DFT results

When FeCo2Ga3 [P4/mmm] is calculated with PBEsol, the density of states within about 0.2 eV of the Fermi level is 0.636 states/eV per atom, the spin polarisation near the Fermi level is -29.37 % and the largest spin moment on one atom is 0.274 μB.
When Cr₂MoN₄V [P6̄m2] (ε_biax = -2.25% in the (0001) plane, all other strains zero) is calculated with vdW-DF2, the density of states within about 0.2 eV of the Fermi level is 0.536 states/eV per atom, the energy relative to the unstrained cell is 20.72 meV/atom and the mean in-plane stress, positive in tension is -16.31 GPa.
When PtRhRu₆ [P6̄m2] (in the RhCo₆Pt lattice) is calculated with r2SCAN, the density of states within about 0.2 eV of the Fermi level is 0.756 states/eV per atom, the shear modulus (Hill average) is 278.2 GPa, the Young's modulus (Hill average) is 728.4 GPa, the elastic constant C11 is 1032 GPa, the elastic constant C12 is 437.0 GPa and the elastic constant C13 is 404.1 GPa.
When W2IrPt [Pmmm] is calculated with r2SCAN, the density of states within about 0.2 eV of the Fermi level is 0.528 states/eV per atom, the mean Fermi velocity is 5.097 10⁵ m/s, the shear modulus (Hill average) is 184.7 GPa, the Young's modulus (Hill average) is 468.5 GPa, the Poisson's ratio (Hill average) is 0.268 and the longitudinal speed of sound in a polycrystal is 5.308 km/s.
When ZrTiSe2Te2 [P-3m1] is calculated with HSE06+D3(BJ), the density of states within about 0.2 eV of the Fermi level is 0.183 states/eV per atom.
We ran rev-vdW-DF2+SOC on FeMn₂S₄ [C2/m] and found that its density of states within about 0.2 eV of the Fermi level is 0.615 states/eV per atom, its largest spin moment on one atom is 0.901 μB and its largest orbital moment on one atom, in size is 0.002 μB.
We ran r2SCAN+D3(BJ) on ReS₃Ta₂Te₃ [Cm] and found that its density of states within about 0.2 eV of the Fermi level is 0.290 states/eV per atom.
We ran rMS-RPBEl on CoGaGe [P4/nmm] (-2.4% (001) biaxial strain) and found that its density of states within about 0.2 eV of the Fermi level is 0.352 states/eV per atom, its spin polarisation near the Fermi level is 41.17 % and its largest spin moment on one atom is 0.506 μB.
We ran HISS on Al₂CoMnPd₂Ti₂ [P4̄m2] and found that its density of states within about 0.2 eV of the Fermi level is 0.157 states/eV per atom and its spin polarisation near the Fermi level is 67.75 %.
When PSc₂Se [Pmmn] (+1.5% (001) biaxial strain) is calculated with PBEsol, the density of states within about 0.2 eV of the Fermi level is 0.347 states/eV per atom, the energy relative to the unstrained cell is 5.225 meV/atom and the mean in-plane stress, positive in tension is 2.833 GPa.
We ran vdW-DF3-opt1 on Ca₅Ga₄Sn [P4/mmm] and found that its density of states within about 0.2 eV of the Fermi level is 0.445 states/eV per atom.
When CdCu₈ [I4/mmm] is calculated with r2SCAN+SOC, the density of states within about 0.2 eV of the Fermi level is 0.292 states/eV per atom.
When Mn6CN2 [P-31m] (at 15 GPa) is calculated with SOGGA, the density of states within about 0.2 eV of the Fermi level is 1.005 states/eV per atom, the spin polarisation near the Fermi level is 16.85 % and the largest spin moment on one atom is 1.555 μB.
When W7Ni [Im-3m] is calculated with HSE06, the density of states within about 0.2 eV of the Fermi level is 0.299 states/eV per atom.
When PbS [Pm-3m] is calculated with PBEsol, the density of states within about 0.2 eV of the Fermi level is 0.339 states/eV per atom and the mean Fermi velocity is 5.124 10⁵ m/s.
We ran r2SCAN on CoNi₂ [C2/m] and found that its density of states within about 0.2 eV of the Fermi level is 0.859 states/eV per atom, its spin polarisation near the Fermi level is -68.65 % and its largest spin moment on one atom is 1.907 μB.
When CaAuZn2Ga [I4mm] (on the lattice of SrAuZn2Ga) is calculated with PBEsol, the density of states within about 0.2 eV of the Fermi level is 0.476 states/eV per atom.
When CoIrTi₆ [I4/mmm] is calculated with GAM, the density of states within about 0.2 eV of the Fermi level is 1.174 states/eV per atom, the spin polarisation near the Fermi level is -1.42 % and the largest spin moment on one atom is 1.152 μB.
We ran r2SCAN on Zr2Co2Ag [Immm] (remark: doubtful: the average over energy may be far from the value at the Fermi level itself, and can even change the other way) and found that its density of states within about 0.2 eV of the Fermi level is 0.847 states/eV per atom.
When As₂NiU [P4/nmm] is calculated with PBEsol (remark: not the ground state), the density of states within about 0.2 eV of the Fermi level is 1.421 states/eV per atom, the spin polarisation near the Fermi level is 72.73 % and the largest spin moment on one atom is 1.276 μB.
We ran LDA on tungsten(IV) oxide [Fm3̄m] (remark: doubtful) and found that its density of states within about 0.2 eV of the Fermi level is 1.444 states/eV per atom.
When Au₃Cu₃Ga₂ [Pmmm] is calculated with HSE06 (remark: doubtful: it relaxed to a cell whose proportions differ from the given one's by over 8%), the density of states within about 0.2 eV of the Fermi level is 0.221 states/eV per atom.
When CoGeTi [P6̄2m] (+1.6% axial strain in the [0001] direction) is calculated with LDA, the density of states within about 0.2 eV of the Fermi level is 0.786 states/eV per atom and the largest spin moment on one atom is 0.000 μB.
We ran LDA on Au2NiSn [P4/mmm] and found that its density of states within about 0.2 eV of the Fermi level is 0.587 states/eV per atom.
When C₅HfNb₂Si₂ [R3m] is calculated with PBEsol, the density of states within about 0.2 eV of the Fermi level is 0.367 states/eV per atom.
When Fe2Co [P-3m1] (-2.4% biaxial strain in the (0001) plane) is calculated with HSE06, the density of states within about 0.2 eV of the Fermi level is 0.242 states/eV per atom, the spin polarisation near the Fermi level is -22.59 % and the largest spin moment on one atom is 2.976 μB.
When GeIn₂P₄Sn [Fmm2] (-3% (001) biaxial strain) is calculated with HSE06, the density of states within about 0.2 eV of the Fermi level is 0.085 states/eV per atom.
We ran r2SCAN on Au₂CdTe₂ [P2₁/m] (in the In₂CdTe₂ lattice) and found that its density of states within about 0.2 eV of the Fermi level is 0.667 states/eV per atom.
When FeMn₂NPd [P4/mmm] is calculated with TM, the density of states within about 0.2 eV of the Fermi level is 0.550 states/eV per atom, the spin polarisation near the Fermi level is -33.31 % and the largest spin moment on one atom is 3.388 μB.
We ran r2SCAN+rVV10 on Mo₃NiW₂ [Pmmm] and found that its density of states within about 0.2 eV of the Fermi level is 0.987 states/eV per atom.
When Ag3Sn5 [Cm] is calculated with r2SCAN, the density of states within about 0.2 eV of the Fermi level is 0.379 states/eV per atom.
When AgY₂ [P6̄2m] (at a pressure of 1 GPa) is calculated with vdW-DF-cx, the density of states within about 0.2 eV of the Fermi level is 0.826 states/eV per atom.